Computed values

* α-cristobalite SiO$_{2}$(101) surface with 4.9 single silanol groups per nm², band of the Mo-O stretch of O bonded to Mo and Si (mixed with the Si-O stretch of O bonded to Mo and Si; one mode per cell) at the reacting site after the step O-MoCl4* + NH3 → O-MoCl3(NH2)* + HCl (earlier: MoCl5 binds at O-H and loses Cl as HCl), in-plane cell area of 1.6 nm²: r²SCAN+rVV10 (remark: not checked against measurements; the product may have lower forms) integrated IR absorption intensity per cell, polarised along the surface normal 360 km/mol
* diamond cubic Si [Fd$\bar{3}$m], substitutional Ta impurity, charge-neutral paramagnetic centers with 1 unpaired electron, N$_{def}$ = 1×10^20 cm^-3: r²SCAN + T-matrix and Boltzmann transport (remark: this method missed its lab check; leaves out scattering by the defect's spin or reorientation; rough, as its electronic state depends on the k-points; sensitive to a small gap between the defect's levels) average rate of phonon scattering by defects at 1 THz 2.1 ns⁻¹, average rate of phonon scattering by defects at 1.5 THz 33 ns⁻¹, average rate of phonon scattering by defects at 2 THz 710 ns⁻¹, average rate of phonon scattering by defects at 3 THz 160 ns⁻¹, average rate of phonon scattering by defects at 4 THz 200 ns⁻¹, average rate of phonon scattering by defects at 6 THz 120 ns⁻¹